crystal; space group; case; method; remark; result
MgTl2ZnF6; Fm-3m; Au substitutional on Zn, sublattice concentration 1/4; GGA-PBEsol; -; "net spin magnetization integrated over the cell 1 Bohr magnetons; maximum site-projected spin moment 0.631 Bohr magnetons"
α-quartz germanium dioxide; -; Rh substitutional on Ge, doped with 16.7% rhodium; r²SCAN; -; "net spin magnetization integrated over the cell 1 Bohr magnetons; maximum site-projected spin moment 0.555 Bohr magnetons"
Ca4PdO6; R-3c; La substitutional on Ca (6-fold site), sublattice concentration 1/16; r²SCAN; -; "net spin magnetization integrated over the cell 1 Bohr magnetons; maximum site-projected spin moment 0.266 Bohr magnetons"
Bi4Ta2O11; P-1; Ge substitutional on Bi (site 3 of 4), sublattice concentration 1/8; r²SCAN; -; "net spin magnetization integrated over the cell 1 Bohr magnetons; maximum site-projected spin moment 0.191 Bohr magnetons"
Ca3MgO4; Pmmm; N substitutional on O (site 2 of 3), sublattice concentration 1/16; r2SCAN+D3(BJ); -; "net spin magnetization integrated over the cell 1 Bohr magnetons; maximum site-projected spin moment 0.797 Bohr magnetons"
TiMnPtAl; F-43m; Sc substitutional on Ti, sublattice concentration 1/8; DD-r2SCANH; doubtful; "net spin magnetization integrated over the cell 0.250 Bohr magnetons; maximum site-projected spin moment 0.089 Bohr magnetons"
MnWN2; P63/mmc; Cr substituting for W, 1 in 8; HSE; doubtful: the result may owe much to the strain of another method's geometry; net spin magnetization integrated over the cell 39.81 Bohr magnetons
SrVSi2O7; P21/m; Al substitutional on vanadium, sublattice concentration 1/4; r2SCAN+rVV10; -; "net spin magnetization integrated over the cell 2 Bohr magnetons; maximum site-projected spin moment 0.544 Bohr magnetons"
PdCuP2O7; C2; neutral O vacancy (site 1 of 4), 33-atom cell; HSE; not the ground state; "net spin magnetization integrated over the cell 3 Bohr magnetons; maximum site-projected spin moment 0.812 Bohr magnetons"
Na3LiI4; Cmmm; Cd substituting for Na (site 2 of 2), 1 in 12; LDA; doubtful; "net spin magnetization integrated over the cell 0.318 Bohr magnetons; maximum site-projected spin moment 0.156 Bohr magnetons"
Y3ScO6; R-3; Ta substitutional on Sc (site 2 of 2), sublattice concentration 1/4; mTASK; -; "net spin magnetization integrated over the cell 2 Bohr magnetons; maximum site-projected spin moment 1.467 Bohr magnetons"
3R-molybdenum disulfide; -; Rh substitutional on Mo, sublattice concentration 1/16; r2SCAN+D3(BJ); -; "net spin magnetization integrated over the cell 3 Bohr magnetons; maximum site-projected spin moment 0.605 Bohr magnetons"